low-density a-InGaZnO₄ model with ρ = 5.24 g·cm⁻³, In atom (bonded to 5 O; 3.89 Å from the defect) at an O vacancy (charge +2; the missing O was bonded to 1 In and 2 Ga; nearest metals Ga at 2.0 Å, In at 2.6 Å, Zn at 2.8 Å, Ga at 2.8 Å and Ga at 3.2 Å)
functional: r2SCAN meta-GGA
remark: not checked against measurements; a learned potential made the glass; includes a lasting rearrangement of the glass; without the cell's charged background, about 0.2 eV higher per unit of positive charge; with the core hole its sign may differ
initial-state ΔBE(In 1s) vs. the In mean in the defect-free film: -0.27 eV
initial-state indium 1s core-electron binding energy minus that of the same atom without the defect: 0.01 eV

amorphous In-Ga-Zn-O (In:Ga:Zn = 2:3:1), In atom (bonded to 6 O; 2.77 Å from the defect) at interstitial H (charge +1; as a hydroxyl; nearest metals Zn at 2.5 Å, In at 2.7 Å, Zn at 2.7 Å, In at 2.8 Å and Ga at 3.1 Å)
functional: r2SCAN meta-GGA
remark: not checked against measurements; a learned potential made the glass; includes a lasting rearrangement of the glass; without the cell's charged background, about 0.2 eV higher per unit of positive charge; with the core hole its sign may differ
initial-state ΔBE(In 1s) vs. the In mean in the defect-free film: 0.32 eV
initial-state indium 1s core-electron binding energy minus that of the same atom without the defect: 0.19 eV

amorphous In₂O₃, In atom (bonded to 5 O; to 6 O without the defect; 2.36 Å from the defect) at an O vacancy holding one H (charge +1; as H on metal; the missing O was bonded to 4 In; nearest metals In at 2.1 Å, In at 2.1 Å, In at 2.4 Å, In at 2.5 Å and In at 3.5 Å)
functional: r2SCAN meta-GGA
remark: not checked against measurements; a learned potential made the glass; without the cell's charged background, about 0.2 eV higher per unit of positive charge; with the core hole its sign may differ
initial-state ΔBE(In 1s) vs. the In mean in the defect-free film: -0.30 eV
initial-state indium 1s core-electron binding energy minus that of the same atom without the defect: 0.41 eV

In-Zn-O in the amorphous phase (In:Zn at. ratio 2:1), In atom (bonded to 5 O; 3.07 Å from the defect) at interstitial H (charge -1; as H on metal; nearest metals Zn at 1.6 Å, Zn at 1.8 Å, Zn at 2.9 Å, In at 2.9 Å and In at 3.1 Å)
functional: r2SCAN meta-GGA
remark: not checked against measurements; a learned potential made the glass; usually not the lowest form at this charge; without the cell's charged background, about 0.2 eV higher per unit of positive charge; with the core hole its sign may differ
initial-state ΔBE(In 1s) vs. the In mean in the defect-free film: 0.01 eV
initial-state indium 1s core-electron binding energy minus that of the same atom without the defect: 0.11 eV

In-Ga-O in the amorphous phase (In:Ga at. ratio 3:1), In atom (bonded to 5 O; to 6 O without the defect; 2.60 Å from the defect) at an O vacancy holding one H (charge +1; as H on metal; the missing O was bonded to 3 In; nearest metals In at 2.2 Å, In at 2.5 Å, In at 2.6 Å, In at 2.8 Å and Ga at 3.0 Å)
functional: r2SCAN meta-GGA
remark: not checked against measurements; a learned potential made the glass; without the cell's charged background, about 0.2 eV higher per unit of positive charge; with the core hole its sign may differ
initial-state ΔBE(In 1s) vs. the In mean in the defect-free film: 0.53 eV
initial-state indium 1s core-electron binding energy minus that of the same atom without the defect: 0.36 eV

amorphous In-Ga-Zn-O (In:Ga:Zn = 1:2:1), In atom (bonded to 5 O and 1 H; to 5 O without the defect; 2.08 Å from the defect) at interstitial H (charge -1; as H on metal; nearest metals Ga at 1.6 Å, In at 2.1 Å, Zn at 2.9 Å, Zn at 3.4 Å and Zn at 3.4 Å)
functional: r2SCAN meta-GGA
remark: not checked against measurements; a learned potential made the glass; usually not the lowest form at this charge; includes a lasting rearrangement of the glass; without the cell's charged background, about 0.2 eV higher per unit of positive charge; with the core hole its sign may differ
initial-state ΔBE(In 1s) vs. the In mean in the defect-free film: 0.13 eV
initial-state indium 1s core-electron binding energy minus that of the same atom without the defect: 0.19 eV

In-Ga-O in the amorphous phase (In:Ga at. ratio 2:1), In atom (bonded to 6 O; to 5 O without the defect; 2.62 Å from the defect) at an O vacancy holding two H (charge 0; as two H on metals; the missing O was bonded to 2 In and 2 Ga; nearest metals In at 1.9 Å, Ga at 2.1 Å, In at 2.1 Å, Ga at 2.9 Å and Ga at 3.4 Å)
functional: r2SCAN meta-GGA
remark: not checked against measurements; a learned potential made the glass; includes a lasting rearrangement of the glass; with the core hole its sign may differ
initial-state ΔBE(In 1s) vs. the In mean in the defect-free film: -0.36 eV
initial-state indium 1s core-electron binding energy minus that of the same atom without the defect: -0.19 eV

In-Zn-O in the amorphous phase (In:Zn at. ratio 1:5), In atom (bonded to 4 O; to 5 O without the defect; 2.35 Å from the defect) at an O vacancy (charge +2; the missing O was bonded to 3 In and 1 Zn; nearest metals In at 2.3 Å, In at 2.4 Å, In at 2.7 Å, Zn at 2.8 Å and Zn at 3.2 Å)
functional: r2SCAN meta-GGA
remark: not checked against measurements; a learned potential made the glass; without the cell's charged background, about 0.2 eV higher per unit of positive charge; with the core hole its sign may differ
initial-state ΔBE(In 1s) vs. the In mean in the defect-free film: 0.47 eV
initial-state indium 1s core-electron binding energy minus that of the same atom without the defect: 0.38 eV

amorphous In-Ga-Zn-O (In:Ga:Zn = 3:1:1), In atom (bonded to 6 O; 2.69 Å from the defect) at interstitial H (charge -1; as a hydroxyl; nearest metals Zn at 2.3 Å, In at 2.5 Å, Zn at 2.5 Å, In at 2.7 Å and In at 3.0 Å)
functional: r2SCAN meta-GGA
remark: not checked against measurements; a learned potential made the glass; metals trap two of the electrons, and in HSE06 such forms are almost never as stable as charge +1; without the cell's charged background, about 0.2 eV higher per unit of positive charge; with the core hole its sign may differ
initial-state ΔBE(In 1s) vs. the In mean in the defect-free film: -0.56 eV
initial-state indium 1s core-electron binding energy minus that of the same atom without the defect: -0.34 eV

In-Zn-O in the amorphous phase (In:Zn at. ratio 1:3), In atom (bonded to 5 O; 3.65 Å from the defect) at interstitial H (charge -1; as H on metal; nearest metals In at 1.8 Å, Zn at 2.5 Å, Zn at 2.6 Å, Zn at 2.7 Å and Zn at 3.2 Å)
functional: r2SCAN meta-GGA
remark: not checked against measurements; a learned potential made the glass; usually not the lowest form at this charge; without the cell's charged background, about 0.2 eV higher per unit of positive charge; with the core hole its sign may differ
initial-state ΔBE(In 1s) vs. the In mean in the defect-free film: 0.09 eV
initial-state indium 1s core-electron binding energy minus that of the same atom without the defect: 0.00 eV

amorphous In-Ga-Zn-O (In:Ga:Zn = 3:2:1), In atom (bonded to 6 O; 3.32 Å from the defect) at interstitial H (charge +1; as a hydroxyl; nearest metals Zn at 2.3 Å, Ga at 2.4 Å, In at 2.6 Å, Ga at 3.0 Å and In at 3.0 Å)
functional: r2SCAN meta-GGA
remark: not checked against measurements; a learned potential made the glass; without the cell's charged background, about 0.2 eV higher per unit of positive charge; with the core hole its sign may differ
initial-state ΔBE(In 1s) vs. the In mean in the defect-free film: -0.15 eV
initial-state indium 1s core-electron binding energy minus that of the same atom without the defect: -0.05 eV

amorphous In-Ga-Zn-O (In:Ga:Zn = 5:1:3), In atom (bonded to 6 O; 3.14 Å from the defect) at interstitial H (charge +1; as a hydroxyl; nearest metals Ga at 2.5 Å, In at 2.6 Å, In at 2.6 Å, In at 2.9 Å and In at 3.1 Å)
functional: r2SCAN meta-GGA
remark: not checked against measurements; a learned potential made the glass; without the cell's charged background, about 0.2 eV higher per unit of positive charge; with the core hole its sign may differ
initial-state ΔBE(In 1s) vs. the In mean in the defect-free film: -0.28 eV
initial-state indium 1s core-electron binding energy minus that of the same atom without the defect: 0.17 eV

In-Ga-O in the amorphous phase (In:Ga at. ratio 1:1), In atom (bonded to 5 O; 3.61 Å from the defect) at interstitial H (charge -1; as H on metal; nearest metals Ga at 1.7 Å, In at 1.8 Å, Ga at 2.7 Å, In at 3.1 Å and Ga at 3.3 Å)
functional: r2SCAN meta-GGA
remark: not checked against measurements; a learned potential made the glass; usually not the lowest form at this charge; includes a lasting rearrangement of the glass; without the cell's charged background, about 0.2 eV higher per unit of positive charge; with the core hole its sign may differ
initial-state ΔBE(In 1s) vs. the In mean in the defect-free film: 0.10 eV
initial-state indium 1s core-electron binding energy minus that of the same atom without the defect: 0.02 eV

In-Zn-O in the amorphous phase (In:Zn at. ratio 5:1), In atom (neighbours O at 2.10, 2.15, 2.21 and 2.25 Å; H at 1.83 Å; nearest metal In at 3.53 Å; 1.83 Å from the defect) at an O vacancy holding two H (charge 0; as two H on metals; the missing O was bonded to 3 In; nearest metals In at 2.0 Å, In at 2.1 Å, In at 2.2 Å, In at 3.3 Å and Zn at 3.3 Å)
functional: r2SCAN meta-GGA
remark: not checked against measurements; a learned potential made the glass; with the core hole its sign may differ
initial-state ΔBE(In 1s) vs. the In mean in the defect-free film: 0.30 eV
initial-state indium 1s core-electron binding energy minus that of the same atom without the defect: -0.06 eV

amorphous In-Zn oxide (In:Zn = 1:1), In atom (with a share of the trapped electrons; neighbours O at 2.09, 2.38, 2.38, 2.39 and 2.48 Å; nearest metal Zn at 2.75 Å; 2.98 Å from the defect) at interstitial H (charge -1; as a hydroxyl; nearest metals Zn at 2.4 Å, Zn at 2.5 Å, Zn at 2.8 Å, Zn at 2.8 Å and Zn at 2.8 Å)
functional: r2SCAN meta-GGA
remark: not checked against measurements; a learned potential made the glass; it may ionize in a larger cell; metals trap two of the electrons, and in HSE06 such forms are almost never as stable as charge +1; without the cell's charged background, about 0.2 eV higher per unit of positive charge; with the core hole its sign may differ
initial-state ΔBE(In 1s) vs. the In mean in the defect-free film: 0.28 eV
initial-state indium 1s core-electron binding energy minus that of the same atom without the defect: -0.01 eV

In-Ga-O in the amorphous phase (In:Ga at. ratio 1:2), In atom (bonded to 5 O; 3.50 Å from the defect) at an O vacancy (charge +2; the missing O was bonded to 3 Ga; nearest metals Ga at 1.9 Å, Ga at 2.1 Å, Ga at 2.4 Å, Ga at 3.1 Å and In at 3.3 Å)
functional: r2SCAN meta-GGA
remark: not checked against measurements; a learned potential made the glass; without the cell's charged background, about 0.2 eV higher per unit of positive charge; with the core hole its sign may differ
initial-state ΔBE(In 1s) vs. the In mean in the defect-free film: -0.09 eV
initial-state indium 1s core-electron binding energy minus that of the same atom without the defect: -0.07 eV